First-principles data

| Crystal | Symmetry | System | Theory | Calculated bandgap energy [eV] |
|---|---|---|---|---|
| AlBCO | P3m1 | sheet, 5 layers | rev-vdW-DF2 | 0.00 |